[DFT-r2SCAN] Co1 Se1 Te1(100) slab (P2_13, no. 198), slab: large: Cl adsorption energy (r2SCAN) = -0.50 eV, OH adsorption energy (r2SCAN) = 0.42 eV, r2SCAN adsorption energy of Cl relative to that of OH = -0.92 eV
[DFT-r2SCAN] Mg4 Mn1 N6 Nb1(10-1) slab (C2, no. 5), slab: large: Cl adsorption energy (r2SCAN) = -0.68 eV